According to r2SCAN+rVV10, I on N's site in free-standing monolayer h-BN (remark: not checked against measurements) has a formation energy when neutral (from solid I and N2 gas) of 6.09 eV.